Q: What does optB88-vdW//r2SCAN+rVV10 give for the reaction O-H* + HfCl4 → O-HfCl3* + HCl at a full inhibitor layer of 1,2-ethanedithiol (bound by ethanedithiol + OH* → C2H5S2* + H2O; 3.3 per nm²) on amorphous HfO2 surface with an OH density of 6.7 nm⁻² (1.19 nm² supercell) (remark: not checked against measurements; an unconfirmed saddle; one patch of a glass that a learned potential made)?
A: The transition-state energy relative to the separated reactants is 0.00 eV, the activation barrier from the adsorbed state is 1.21 eV and the inhibitor-induced shift in transition-state energy (inhibited minus uninhibited surface, each at its best site) is 1.49 eV.